DFT results

crystal	symmetry	theory	result
MgAg$_{4}$Bi	F$\bar{4}$3m	r2SCAN meta-GGA	electrons per atom (filled shells, Ag 4d) 9.9; band centre from the Fermi level (filled shells, Ag 4d) -4.85 eV; electrons per atom (filled shells, Bi 6s) 2.0; band centre from the Fermi level (filled shells, Bi 6s) -10.95 eV; electrons per atom (filled shells, Bi 6p) 3.9; band centre from the Fermi level (filled shells, Bi 6p) -3.00 eV
Cs$_{3}$Tl$_{2}$NpSe$_{6}$	C2/m	r²SCAN+rVV10	electrons per atom (filled shells, Np 5f) 3.9; band centre from the Fermi level (filled shells, Np 5f) -1.24 eV; electrons per atom (filled shells, Se 4p) 4.7; band centre from the Fermi level (filled shells, Se 4p) -2.08 eV
YS$_{2}$Cl$_{2}$	P$\bar{1}$	r²SCAN+rVV10	electrons per atom (filled shells, Y 4d) 1.7; electrons per atom (filled shells, S 3p) 4.2; electrons per atom (filled shells, Cl 3p) 5.4; band centre from the valence band top (filled shells, Cl 3p) -2.54 eV
Sr$_{2}$MgPt$_{3}$Si$_{4}$	P$\bar{4}$m2	r2SCAN meta-GGA	electrons per atom (filled shells, Pt 5d) 9.1; band centre from the Fermi level (filled shells, Pt 5d) -4.00 eV; electrons per atom (filled shells, Si 3p) 3.2; band centre from the Fermi level (filled shells, Si 3p) -3.16 eV